Calculated properties

cubic In$_2$O$_3$, In-site Li, charge -1, spin 1/2, on the In site with 6 O at a mean 2.19 Å, about C1 symmetry, nucleus: In with 6 O at 2.13 to 2.28 Å, 4.77 Å from the atom with the most spin; PBEsol on HSE06 geometries (remark: this charge is never the stable one; the isotropic part lacks core polarization); isotropic ¹¹⁵In hyperfine coupling a: -54.9 MHz; axial ¹¹⁵In hyperfine coupling b (A∥ = a + 2b): 2.76 MHz